- Ti3VO8 (P6_3mc, #186): DFT (PBE) (remark: doubtful: it includes the strain energy of another functional's geometry) energy relative to the Cmmm phase (form 1) 74.68 meV atom⁻¹